PBEsol ΔSCF on r2SCAN+rVV10 geometries predicts that a Cl atom (in ClF, which has no bond to the surface; bonded to F; accepting an H bond from O) of reacted ClF3 (split into ClF2 (on La) and F (on La)) on hydroxylated hexagonal La2O3(0001), with 10.0 OH per nm² (coverage 0.83 per nm²) (remark: its lab check passed, but had no case like this; one of several forms of this termination; the surface is metastable, as it has a lower form; other products may be lower; a little less sure, as it converged slowly) has a core-level Cl 2p3/2 binding energy (from the vacuum level of the adsorbate-free surface, calibrated to one measured line) of 204.74 eV.

DD-r2SCAN gives the Vac_O–S_O center in low quartz (silicon(IV) oxide) (ground-state configuration in each charge state) (remark: not checked against measurements) a relaxation volume (charge 0) of 11.2 Å³, a slope of the formation energy with tensile biaxial strain in the (001) plane (charge 0) of -49 meV/%, a slope of the formation energy with tensile strain under uniaxial stress along [100] (charge 0, minimum over orientations) of -63 meV/% and a slope of the formation energy with tensile strain under uniaxial stress along [100] (charge 0, maximum over orientations) of 17 meV/%.